DFT results

We ran PBEsol on Fe₂Y₄Cd₃ (#10) (lattice parameters set to Mg₃Y₄Fe₂ values) and found that its magnetic moment is 0.30 μB per atom.
When rock-salt rubidium fluoride (+1% [001] uniaxial strain) is calculated with vdW-DF-C09, the effective mass of electrons is 0.46 m_0.
We ran HSE06 on CdBe₄Se₂Te₃ (#160) and found that its calculated band gap is 2.77 eV.
We ran r2SCAN on Ge₄S₂SeTe (#160) (R3m site ordering, fraction of unlike pairs = 20%) and found that its average volume per atom is 23.4 A^3/atom.